With rev-vdW-DF2//r2SCAN+rVV10, we obtain for the reaction AlH* + F* + SiH4(g) → AlH2* + SiH3F(g) at a top Al atom (originally bonded to 3 O and 3 F) on fluorinated α-Al2O3(0001) with 15.3×10¹⁴ F/cm² (1.37 nm² cell) (remark: not checked against measurements) a reaction energy of the ligand's uptake of 0.90 eV.
With rev-vdW-DF2//r2SCAN+rVV10, we obtain for the reaction Al(hfac)* + F* + Hhfac(g) → Al(hfac)2* + HF(g) at a top Al atom (originally bonded to 5 F) on α-AlF3 (11-20) (1.39 nm² cell) (remark: not checked against measurements; a state may be metastable) a reaction energy of the ligand's uptake of -0.31 eV.